Q: What does r2SCAN meta-GGA give for diffusion of interstitial Br in cubic hafnium nitride in Fm-3m, no. 225 (at rest Br takes a site of N and pushes that atom out, at the highest saddle for diffusion in three dimensions, Br next to 4 N and 4 Hf, host N displaced off the lattice sites)?
A: The lower local-mode energy ħω_⊥ of bromine transverse to the path (frozen host) is 43 meV and the higher Br vibrational frequency ħω normal to the jump path in a rigid host lattice is 44 meV.